First-principles data

Formula & System & Functional & Remark & Result \\
\hline
a-HfO$_{2}$ with an OH site density of 6.7 sites/nm² & reaction O-H* + ZrCp(NMe2)3 → O-Zr(C5H5)(NMe2)2* + HNMe2 (ZrCp(NMe2)3 = (cyclopentadienyl)tris(dimethylamido)zirconium) at a full inhibitor layer of butanethiol (bound by BuSH + OH* → C4H9S* + H2O; 3.3 per nm²), less one molecule per cell,, 1.19 nm² surface unit cell & r2SCAN+rVV10 & not checked against measurements; one patch of a glass that a learned potential made & reaction energy (from the separated reactants to the adsorbed products) -1.43 eV \\
clean (100) surface of TiN & RuO4 adsorbed on a full inhibitor layer of acetic acid (bound by AcOH → C2H3O2* + ½ H2; 5.6 per nm²), less one molecule per cell,, 1.78 nm² surface unit cell, gas-phase pressure of 10 Pa & transition-state theory on rev-vdW-DF2//r2SCAN+rVV10 & not checked against measurements; its electronic state is in doubt; with estimated vibrations & log10 of the equilibrium fractional coverage by the intact molecule, ignoring reactions (250 °C) 0.0 \\
methylated amorphous SiO2 (a model of SiOCH), with 2.8 Si-CH3 and 1.4 OH per nm², carrying the product of O-H* + MoCp2H2 → O-MoH2(C5H5)* + CpH & H2 adsorbed, 1.45 nm² surface unit cell, gas-phase pressure of 10 Pa & transition-state theory on optB88-vdW//r2SCAN+rVV10 & not checked against measurements; one patch of a glass that a learned potential made; the slab may have a lower form & log10 of the equilibrium fractional coverage by the intact molecule, ignoring reactions (250 °C) -9.1 \\